Mg3Au2Al [Ibam]
functional: r²SCAN
L* (CIELAB colour): 88
a* coordinate in CIELAB color space: 4
colour coordinate b*: 4
C*_ab: 6